| Crystal | Symmetry | Method | Remark | Magnetic moment [μB/atom] |
|---|---|---|---|---|
| CMn3Pt | P4/mmm | r²SCAN | the magnetic order is undecided | 0.00 |